formula	functional	remark	Ev(film) - Ev(substrate) [eV]	Ec(film) - Ec(substrate) [eV]
tetragonal Ba2ZnN2(110)/tetragonal ZnSnP2(101)	r²SCAN+rVV10 with HSE06 band edges	-	-0.548	-1.08
cubic PbS(111)/hexagonal MoTe2(0001), coincidence cell 2	r²SCAN+rVV10 with HSE06 band edges	-	0.929	0.164
hexagonal GaS(0001)/trigonal SrMg2N2(0001)	r²SCAN+rVV10 with HSE06 band edges	-	-1.58	-2.25
F-43m TiPtGe(110) on Pn-3m Cu2O(110)	r²SCAN+rVV10 with HSE06 band edges	-	1.00	0.553
tetragonal Th2N2Te(103)/cubic BaZrO3(110)	r²SCAN+rVV10 with HSE06 band edges	-	2.88	0.251
trigonal SnSe2(0001)/cubic Si(111), coincidence cell 2	r²SCAN+rVV10 with HSE06 band edges	-	-0.469	-0.316
orthorhombic LiC(011)/cubic CaS(100)	r²SCAN+rVV10 with HSE06 band edges	-	-1.08	0.171
rhombohedral ZnSnO3(11-20)/tetragonal MgH2(100)	r²SCAN+rVV10 with HSE06 band edges	-	-0.225	-1.96
tetragonal Cu2CdSiTe4(001)/tetragonal SnO(001)	r²SCAN+rVV10 with HSE06 band edges	-	0.174	1.07
trigonal La2O3(0001)/cubic PbTiO3(100)	r²SCAN+rVV10 with HSE06 band edges	-	-0.451	2.12
rhombohedral SmSI(0001)/tetragonal InGaAs2(100) [zincblende (110)], coincidence cell 2	r²SCAN+rVV10 with HSE06 band edges	4f levels left out	-2.00	0.616
tetragonal SnO2(100)/tetragonal HfGeO4(001)	r²SCAN+rVV10 with HSE06 band edges	-	0.310	-3.08